DFT results

Formula; Case; Functional; Remark; Result
(100)-oriented Si slab with a 2×1 reconstruction and every dimer atom singly terminated by Br; one impact of a neutral 50 eV Ar atom, polar angle 55° from the surface normal, flight line 1.80 Å from Br 2.1 Å over the top and 1.84 Å from Br 2.1 Å over the top, slab temperature 0 K, depth = distance below the highest host atom, negative if above; r2SCAN molecular dynamics; one trajectory, not a mean; "gain in potential energy (at 304.5 fs) 16.51 eV; gain in potential energy (at 345.1 fs) 15.06 eV; gain in potential energy (at 680.4 fs) 9.83 eV"
reaction Cu(hfac)(cod)* → Cu(cod)* + hfac* on Al/Cu-terminated θ-CuAl2(101); cod: 1,5-cyclooctadiene, hfac: hexafluoroacetylacetonate; harmonic transition-state theory on optB88-vdW//rev-vdW-DF2; "the same calculation in rev-vdW-DF2 missed its lab check on barriers; it probably has a faster way to split"; "log10 of the forward rate constant in s⁻¹ (200 °C) 10.3; log10 of the forward rate constant in s⁻¹ (300 °C) 10.8; log10 of the forward rate constant in s⁻¹ (400 °C) 11.2; log10 of the reaction probability per collision from the gas (300 °C) 0.0"